formula & case & theory & result \\
\hline
[VOF$_{4}$(OH)]2- (solvent: water) & octahedral, singlet & B3LYP-D4/C-PCM with no outer waters & d$_{min}$(V–F) 1.871 angstrom; longest V–F bond distance 2.074 angstrom; bond distance between vanadium and the oxo oxygen 1.597 angstrom; r(V-OH) 1.850 angstrom \\
neutral complex [VF$_{4}$(H$_{2}$O)$_{2}$] in water & octahedral, doublet & B3LYP-D4/C-PCM with no outer waters & d$_{min}$(V–F) 1.769 angstrom; longest V–F bond distance 1.797 angstrom; d(V–OH2) 2.148 angstrom \\